* cubic perovskite RbPbCl3 [Pm-3m]: r²SCAN ρ$_{calc}$ 3.67 g/cm^3, formation energy with respect to competing phases 57 meV/atom, cohesion energy 3.19 eV per atom